Calculated properties

We ran HSE on PdCuSr<sub>2</sub>Ba<sub>2</sub>O<sub>4</sub>Se<sub>2</sub> (I-4m2) (remark: doubtful: the cell and its end members may not have kept one structure) and found that its energy of mixing from BaSrCuO2Se and BaSrPdO2Se in the I4/mmm structure is 9.265 meV/atom.